{"compound": "(110)-oriented ScMnRh2 surface", "space_group": "Fm-3m", "system": "6.5 Å thick film", "method": "PBEsol", "surface formation energy [J m-2]": 1.98}
{"compound": "Cu7Al", "space_group": "Fm-3m", "system": "neutral Cu on the Al site, supercell size: 32 atoms", "method": "HSE06", "density of states within about 0.4 eV of the Fermi energy [states/eV per atom]": 0.225}
{"compound": "Ca3V2O8", "space_group": "R-3m", "method": "HSE06", "unit cell dimension a [Å]": 5.553, "unit-cell edge length c [Å]": 18.79, "calculated density [g/cc]": 3.476, "mean nearest-neighbor separation [Å]": 1.836, "mean Ca–neighbor distance (4 nearest neighbors) [Å]": 2.395, "expt.": "Ca3V2O8 (II, trigonal, R3c): density = 3.172 g/cm³"}
{"compound": "In3Au2P5", "space_group": "C2/m", "method": "r²SCAN", "calculated density [g/cc]": 7.656, "mean nearest-neighbor separation [Å]": 2.601, "unit cell dimension a [Å]": 12.51, "b [Å]": 3.803, "unit-cell edge length c [Å]": 9.317, "angle between the a and c axes of the conventional cell [degrees]": 119.0}
{"compound": "Hf6C", "space_group": "P-31m", "system": "neutral Hf monovacancy, 28-site supercell, μ_C at the C-rich limit", "method": "SevenNet-0 (machine-learned potential)", "formation enthalpy [eV]": 2.29}
{"compound": "Cr4GeSe8", "space_group": "F-43m", "system": "neutral Se monovacancy (3-fold site), supercell size: 26 atoms", "method": "r²SCAN", "average outward relaxation of the first-neighbor shell around the defect [Å]": 0.104, "maximum host-atom displacement Δr_max [Å]": 0.117}
{"compound": "D019 Fe3Sn", "space_group": "P63/mmc", "system": "Si substituting for Sn, 16.7% Si", "method": "BEEF-vdW", "density of states within about 0.4 eV of the Fermi energy [states/eV per atom]": 0.720, "spin polarisation of the electronic states near the Fermi level [%]": -29.16, "total magnetization of the cell [Bohr magnetons]": 42.11, "largest atomic spin magnetic moment [Bohr magnetons]": 2.447}
{"compound": "Hf4NiPtSi6", "space_group": "Fmm2", "method": "PBEsol", "ΔHf [eV/atom]": -0.74}
{"compound": "(10-10)-oriented MgZrAl surface", "space_group": "P-62m", "system": "6.8 Å thick film", "method": "WC", "computed band-gap energy [eV]": 0.00}
{"compound": "Ba2SrB2O6", "space_group": "C2/m", "method": "PBEsol", "min. optical phonon freq. at Γ (imag. as negative) [cm-1]": 80.77}
{"compound": "(100)-oriented MgCd2Zn2S5 surface", "space_group": "Imm2", "system": "7.9 Å thick film", "method": "HISS+SOC", "remark": "doubtful: it includes the strain energy of another functional's geometry", "surface formation energy [J m-2]": 0.50}
{"compound": "Fe4Pd4Ni5", "space_group": "I4/m", "system": "(100) surface, 4.7 Å film", "method": "PBEsol", "remark": "doubtful", "spin polarisation of the electronic states near the Fermi level [%]": -44.07}
{"compound": "HfZr2O", "space_group": "Pnna", "system": "neutral Hf vacancy, 32-atom cell", "method": "LDA", "density of states within about 0.4 eV of the Fermi energy [states/eV per atom]": 0.660}
{"compound": "La2Ni2GeAs", "space_group": "P-6m2", "system": "substitutional In impurity at the Ge site, sublattice concentration 1/4", "method": "AM05", "remark": "doubtful: it includes the strain energy of another functional's geometry", "substitutional energy [eV]": 1.61}
{"compound": "Mo2CoRh3Cu2", "space_group": "C222", "method": "r²SCAN", "ΔHf [eV/atom]": -0.03}
{"compound": "ZrAuIn", "space_group": "P63mc", "method": "HSE06", "computed band-gap energy [eV]": 0.00}
{"compound": "ReSTe", "space_group": "P-1", "method": "rVV10", "computed band-gap energy [eV]": 0.68}
{"compound": "Cu4Mg2SiGeSe7S", "space_group": "Pm", "method": "PET-OMAD-S+D3(BJ) (machine-learned potential)", "polycrystalline shear modulus in the Voigt-Reuss-Hill approximation [GPa]": 21.05, "VRH Young's modulus [GPa]": 57.44, "frequency of the highest optical mode at Γ in the computed cell [cm-1]": 470.7, "ΔH_mix relative to Cu4Mg2SiGeS8 (Amm2) and Cu4Mg2SiGeSe8 (Amm2) [meV per atom]": -0.747, "Poisson's ratio (Hill)": 0.364, "polycrystalline longitudinal sound velocity [km s⁻¹]": 4.459}
{"compound": "(100)-oriented PbSn4Se5 surface", "space_group": "C2/m", "system": "18.3 Å thick film", "method": "HSE06", "remark": "doubtful: the cells may differ in a second way, such as a distortion that only some of them made, so their differences needn't come from the stated change", "computed lowest direct bandgap [eV]": 0.414}
{"compound": "MnFe4B2P", "space_group": "Fmmm", "system": "substitutional Se impurity at the P site, sublattice concentration 1/4", "method": "r²SCAN", "remark": "doubtful", "substitutional energy [eV]": 2.10}
{"compound": "Sc2ZrCo3", "space_group": "P4/mmm", "method": "HSE06", "mean atomic volume [Å^3/atom]": 16.6}
{"compound": "Ta8CrCo15", "space_group": "R-3m", "method": "HSE06", "density of states within about 0.4 eV of the Fermi energy [states/eV per atom]": 0.510, "spin polarisation of the electronic states near the Fermi level [%]": 34.22}
{"compound": "(110)-oriented WAs2 surface", "space_group": "Cmc21", "system": "12.6 Å thick film", "method": "PBEsol", "surface formation energy [J m-2]": 1.95}
{"compound": "Y4ScAg5", "space_group": "P4/mmm", "system": "(110) surface, 7.4 Å film", "method": "PBEsol", "density of states within about 0.2 eV of the Fermi energy [states/eV per atom]": 0.991}